## NiRh14Al in P4/mmm
DFT-r2SCAN results
magnetisation: 0.16 T
spin polarisation at Fermi level: 4 %

## WTi in Fd-3m
DFT-r2SCAN results
magnetisation: 0.30 T
spin polarisation at Fermi level: -23 %

## NbW2Fe9 in R-3m
DFT-r2SCAN results
magnetisation: 1.56 T
spin polarisation at Fermi level: 6 %

## PuMnO4 in Cmmm
r2SCAN+U results
magnetisation: 1.10 T
spin polarisation at Fermi level: 100 %